DFT results

At the HSE06 on r²SCAN+rVV10 geometries level, 2H-phase MoSe2 (P63/mmc) with 2.08% I-for-Se substitution (dopant concentration 6.7×10²⁰ cm⁻³) (layered bulk crystal, periodic neutral dopants, pristine r2SCAN+rVV10 cell, no SOC) (remark: not checked against measurements; its carriers are neither clearly free nor bound) shows an energy of the conduction valley at 0.25 of the way from K to H relative to the band edge in the undoped host of 0.170 eV, an energy of the K valence-band valley below the valence-band maximum in the undoped host of 0.272 eV and a variation with doping of the valence-band valley depth at K below the VB maximum of -0.016 eV.
At the LAK on r²SCAN+rVV10 geometries level, 2H-WS2:Se (P63/mmc, 6.25% S-site substitution, [Se] = 2.3×10²¹ cm⁻³) (layered bulk crystal, periodic neutral dopants, pristine r2SCAN+rVV10 cell, no SOC) (remark: not checked against measurements) shows an energy of the conduction valley at 0.25 of the way from K to H relative to the band edge in the undoped host of 0.162 eV and a doping-induced change in the separation from the CB minimum of the conduction valley at 0.25 of the way from K to H of 0.064 eV.